DFT results

linear response in r2SCAN gives orthorhombic W3CoB3 [Cmcm] an electron-phonon coupling λ of 0.36.
linear response in PBEsol gives Nd2Zn2Ga3 [Cmcm] an electron-phonon coupling λ of 0.42.